Q: What does HSE06@PBE give for a (101̄0) surface slab of BaCl₂ (film thickness ~14 Å)?
A: The IP is 7.83 eV.